* Sr2TaN3 (Cmcm, #63): r2SCAN shear elastic modulus 43 GPa, E-modulus 114 GPa
* InAlSeS (C2/c, #15): r2SCAN magnetization M 0.00 μ_B/atom